DFT results

optB86b-vdW gives the (100) surface plane of titanium niobium antimonide TiNbSb (space group P4/nmm) (t_film = 8.8 Å) a work function Φ of 3.9 eV.